Computed values

Within r2SCAN+rVV10, the Fe interstitial in Cd₂ZnSe₂S in Cmc2₁, #36 (remark: may include the filling of a band) is found to have a binding energy of a single interstitial Fe atom of -3.03 eV.